Computed values

HISS gives near-interfacial V_O in a stack of nitrided SiO2 on the polar basal planes of 4H-SiC (5.4 Å into the amorphous SiO2 from interface 2, the C face, (000-1), of 4H-SiC against nitrided SiO2, at a site bonded to 2 Si) (remark: one site in one model; a lower state of another sort isn't counted; not converged with the cell's size; the same calculation in HSE06 missed its lab check) a Fermi level above the 4H-SiC VBM at which charge states +2 and 0 have equal formation energy of 1.13 eV.